compound & space group & theory & theoretical band gap E$_{g}$ [eV] \\
\hline
cubic Cd$_{4}$TeSe$_{3}$ & P$\bar{4}$3m & DD-r2SCANH with spin-orbit coupling & 1.55 \\